At the r²SCAN level, an O atom (bonded to 1 In, 1 Ga and 1 Zn; to 1 In, 1 Ga and 2 Zn without the defect; 2.42 Å from the defect) at an O vacancy holding one H (charge +1; as H on metal; the missing O was bonded to 3 In and 1 Ga; nearest metals In at 2.2 Å, Ga at 2.3 Å, In at 2.3 Å, In at 2.7 Å and Ga at 3.6 Å) in amorphous-phase InGaZnO₄ (remark: such values missed their lab check; a learned potential made the glass) shows a ¹⁷O C_Q of 5.33 MHz and an asymmetry ηQ of the quadrupole coupling tensor of 0.53.